PBEsol predicts that the (100) surface of MgFeF4 (space group Cmmm) (6.7 Å film) has an ionization energy of 5.5 eV.
BLYP gives a (0001) film of GaAlO3 (about 9 Å thick) an ionization energy of 6.4 eV.
PBE+D3(BJ) predicts that a two-dimensional structure of InTe (space group #160) (1L) has an ionization energy of 5.5 eV.
PBE predicts that the wurtzite MgO (11$\bar{2}$0) surface (slab thickness = 6.6 Å) has an ionization energy of 5.7 eV. In experiments on MgO (Fm-3m), the ionisation energy is 6.7 eV (MIES).